Computed values

When ordered Ga0.5Al0.5N (R3m, no. 160) is calculated with r²SCAN, the calculated energy band gap is 3.2 eV.